PBEsol gives HgI3 [No. 5] (remark: doubtful) a c-axis lattice parameter of 9.194 Å.
PBEsol predicts that Mg4SSe2Te [No. 115] (uniaxial [110] strain of +1.6%) has a static dielectric constant ε0 of 7.5.
LDA predicts that antiperovskite K3AuO has a computed energy gap of 0.34 eV.
PBEsol gives L21 Co2MnTi a heat of formation of -0.27 eV atom⁻¹.